First-principles data

MgZnAl8Hf2N12 (Cm) by vdW-DF-cx+U (remark: doubtful: it includes the strain energy of another functional's geometry) → energy of mixing from MgAl4HfN6 and ZnAl4HfN6 in the Cm structure 0.490 meV/atom